Computed values

Crystal	System	Theory	Remark	Result
BH2OC(CH3)(CHC(CH3)(O))(a) → BHOC(CH3)(CHC(CH3)(O))(a) + H(a) on molybdenum(110)	-	harmonic transition-state theory on RPBE//rev-vdW-DF2	a lower, chelated state may have been missed	log10 of the forward rate coefficient in s⁻¹ at 200 °C 13.0; log10 of the forward rate coefficient in s⁻¹ at 300 °C 13.1; log10 of the forward rate coefficient in s⁻¹ at 400 °C 13.1
CH3OH* dissociation to CH2OH* + H* on CH2CHCH2/Ir(211) with 1.8 CH2CHCH2 species/nm²	slab area 1.09 × 10⁻¹⁴ cm² per cell	harmonic transition-state theory on r²SCAN+rVV10//rev-vdW-DF2	the same calculation in rev-vdW-DF2 missed its lab check on clean surfaces' barriers	log10 of the forward rate coefficient in s⁻¹ at 200 °C 9.0; log10 of the forward rate coefficient in s⁻¹ at 300 °C 9.6; log10 of the forward rate coefficient in s⁻¹ at 400 °C 10.0; 300 °C reverse rate constant per site at unit coverages, log10(k/s⁻¹) 1.5
the reaction (CH3)3CNH2* → CH3C(CH2)(CH3)NH2* + H* on Ru(0001) precovered with 1.9 chd per nm²	1.59 nm² cell, chd: 1,3-cyclohexadiene	harmonic transition-state theory on rev-vdW-DF2	this method missed its lab check on clean surfaces' barriers; may be too fast, as any rise to the separated fragments isn't counted	log10 of the forward rate coefficient in s⁻¹ at 200 °C 6.8; log10 of the forward rate coefficient in s⁻¹ at 300 °C 7.7; log10 of the forward rate coefficient in s⁻¹ at 400 °C 8.4
surface step CH3OH* + Cl* → CH3O* + HCl* on the (100) face of rhodium	-	harmonic transition-state theory on rev-vdW-DF2	this method missed its lab check on barriers; freeing the products takes more than this barrier; the path's real top is probably higher; only an estimate, as no saddle converged; a reactant or product has no intact minimum	log10(kf/s⁻¹) at 200 °C, per site at unit coverages 0.2; log10(kf/s⁻¹) at 300 °C, per site at unit coverages 2.6; log10(kf/s⁻¹) at 400 °C, per site at unit coverages 4.3
the reaction Al(C2H5)(CH3O)* → Al(C2H5)* + CH3O* on Al-terminated D023-ZrAl3(110)	-	harmonic transition-state theory on RPBE//rev-vdW-DF2	-	log10 of the forward rate coefficient in s⁻¹ at 200 °C 5.1; log10 of the forward rate coefficient in s⁻¹ at 300 °C 6.3; log10 of the forward rate coefficient in s⁻¹ at 400 °C 7.1; 300 °C reverse rate constant per site at unit coverages, log10(k/s⁻¹) 7.0
surface reaction C2H2(ads) → CHC(ads) + H(ads) on IrAl(110) (Al/Ir termination, Al precoverage 15.6 nm⁻²)	slab area 1.02 × 10⁻¹⁴ cm² per cell	harmonic transition-state theory on RPBE//rev-vdW-DF2	-	log10 of the forward rate coefficient in s⁻¹ at 200 °C -4.4; log10 of the forward rate coefficient in s⁻¹ at 300 °C -1.3; log10 of the forward rate coefficient in s⁻¹ at 400 °C 0.9; 300 °C reverse rate constant per site at unit coverages, log10(k/s⁻¹) 6.2; reactive sticking coefficient at 300 °C (log10) -6.4
reaction Pt(CH3)2(CO)2* → Pt(CH3)(CO)2* + CH3* on Si-terminated PtSi(011) (axes b < a < c) precovered with 5.7 Cl per nm²	slab area 1.58 × 10⁻¹⁴ cm² per cell	harmonic transition-state theory on RPBE//rev-vdW-DF2	the surface itself rearranges; may be too fast, as any rise to the separated fragments isn't counted; the reactant is unbound in this method, so this means little	log10 of the forward rate coefficient in s⁻¹ at 200 °C -23.6; log10 of the forward rate coefficient in s⁻¹ at 300 °C -17.5; log10 of the forward rate coefficient in s⁻¹ at 400 °C -13.2
reaction TiI4* → TiI3* + I* on Al-terminated γ-TiAl(110) precovered with 8.8 H per nm²	slab area 1.37 × 10⁻¹⁴ cm² per cell	harmonic transition-state theory on r²SCAN+rVV10//rev-vdW-DF2	the same calculation in rev-vdW-DF2 missed its lab check on clean surfaces' barriers; the energy of spin polarization is rev-vdW-DF2's; the slab's lower magnetic state isn't used; may be too fast, as any rise to the separated fragments isn't counted; DFT didn't follow the whole path	log10 of the forward rate coefficient in s⁻¹ at 200 °C 9.6; log10 of the forward rate coefficient in s⁻¹ at 300 °C 10.1; log10 of the forward rate coefficient in s⁻¹ at 400 °C 10.4; log10 of the reactive uptake coefficient at 300 °C, excluding site blocking by the layer 0.0
CH3CH2CHC* → CH3CHCHC* + H* step on a η2-CuAl(001) slab with Al/Cu termination, Miller indices referred to axes b < c < a	-	harmonic transition-state theory on optB88-vdW//rev-vdW-DF2	the same calculation in rev-vdW-DF2 missed its lab check on barriers	log10 of the forward rate coefficient in s⁻¹ at 200 °C 3.1; log10 of the forward rate coefficient in s⁻¹ at 300 °C 4.8; log10 of the forward rate coefficient in s⁻¹ at 400 °C 6.0; 300 °C reverse rate constant per site at unit coverages, log10(k/s⁻¹) 4.7
reaction Al(CH3)(Cp)* → Al(Cp)* + CH3* on Al-terminated NiAl(100)	-	harmonic transition-state theory on rev-vdW-DF2	this method missed its lab check on barriers; an adsorbate's ring lies on the surface, and has nearly left its metal; the saddle is mainly another motion than the bond's breaking	log10 of the forward rate coefficient in s⁻¹ at 200 °C 6.1; log10 of the forward rate coefficient in s⁻¹ at 300 °C 7.2; log10 of the forward rate coefficient in s⁻¹ at 400 °C 7.9; 300 °C reverse rate constant per site at unit coverages, log10(k/s⁻¹) 4.0
elementary step CCHCHCHC* → CHCHC* + CHC* over Al/Cu-terminated CuAl2(101) (θ phase)	-	harmonic transition-state theory on rev-vdW-DF2	this method missed its lab check on barriers; the barrier may be too low, as DFT didn't follow the whole path	log10 of the forward rate coefficient in s⁻¹ at 200 °C 0.5; log10 of the forward rate coefficient in s⁻¹ at 300 °C 2.9; log10 of the forward rate coefficient in s⁻¹ at 400 °C 4.5; 300 °C reverse rate constant per site at unit coverages, log10(k/s⁻¹) 6.2
bond scission step ScBr3* → ScBr2* + Br* on the Al/Sc-terminated (111) facet of Al3Sc at an initial coverage of 10.3 H* per nm²	slab area 1.16 × 10⁻¹⁴ cm² per cell	harmonic transition-state theory on optB88-vdW//rev-vdW-DF2	the same calculation in rev-vdW-DF2 missed its lab check on clean surfaces' barriers; the barrier may be too high, as the path starts above the reactants' lowest state; no saddle was found on the path; may be too fast, as any rise to the separated fragments isn't counted	log10 of the forward rate coefficient in s⁻¹ at 200 °C 2.0; log10 of the forward rate coefficient in s⁻¹ at 300 °C 4.1; log10 of the forward rate coefficient in s⁻¹ at 400 °C 5.5; log10 of the reactive uptake coefficient at 300 °C, excluding site blocking by the layer 0.0
Al(CH3)ClF* → Al(CH3)Cl* + F* on Al/Ru-terminated RuAl(110)	-	harmonic transition-state theory on RPBE//rev-vdW-DF2	no saddle was found on the path	log10 of the forward rate coefficient in s⁻¹ at 200 °C 7.5; log10 of the forward rate coefficient in s⁻¹ at 300 °C 8.7; log10 of the forward rate coefficient in s⁻¹ at 400 °C 9.5; reactive sticking coefficient at 300 °C (log10) -0.7
reaction NiCp(NO)* → Ni(Cp)* + NO* on Ni/Si-terminated NiSi(111) precovered with 2.6 Si per nm²	slab area 1.16 × 10⁻¹⁴ cm² per cell	harmonic transition-state theory on rev-vdW-DF2	this method missed its lab check on clean surfaces' barriers; an adsorbed state may be short-lived; may be too fast, as any rise to the separated fragments isn't counted	log10 of the forward rate coefficient in s⁻¹ at 200 °C 10.4; log10 of the forward rate coefficient in s⁻¹ at 300 °C 10.8; log10 of the forward rate coefficient in s⁻¹ at 400 °C 11.1
the reaction Ta(NH2)Cp(CO)2* → TaCp(NH)(CO)2* + H* on N-terminated ε-TaN(10-11)	-	harmonic transition-state theory on optB88-vdW//rev-vdW-DF2	the same calculation in rev-vdW-DF2 missed its lab check on barriers	log10 of the forward rate coefficient in s⁻¹ at 200 °C 9.1; log10 of the forward rate coefficient in s⁻¹ at 300 °C 9.7; log10 of the forward rate coefficient in s⁻¹ at 400 °C 10.1; 300 °C reverse rate constant per site at unit coverages, log10(k/s⁻¹) -0.8
Hf(HI)NI3* formation from Hf(NH)I4* on Hf/N-terminated HfN(100)	-	harmonic transition-state theory on rev-vdW-DF2	this method missed its lab check on barriers; the path's real top is probably higher; only an estimate, as no saddle converged	log10 of the forward rate coefficient in s⁻¹ at 200 °C -7.2; log10 of the forward rate coefficient in s⁻¹ at 300 °C -3.6; log10 of the forward rate coefficient in s⁻¹ at 400 °C -1.0; log₁₀ of the backward rate constant kb (s⁻¹) at 300 °C 12.5